Calculated properties

V at the coincidence interface of Ru(0001) with β-Si3N4(0001) (most stable site, one solute atom per 1.58 nm², matched at 25:3 surface cells, rotated by 30°, Si3N4 strained by 2.6% and 2.6%) was studied in DFT-r2SCAN (remark: an idealized interface, with no sites tried inside the Si3N4), where its shortest V-N distance from the solute equals 1.99 Å, its shortest V-Ru distance from the solute equals 2.55 Å, its QTAIM charge of the V solute equals 1.28 e, its Hirshfeld magnetic moment on the V solute atom equals 0.00 μ_B and its site volume of the V solute from Voronoi tessellation equals 14.2 Å^3.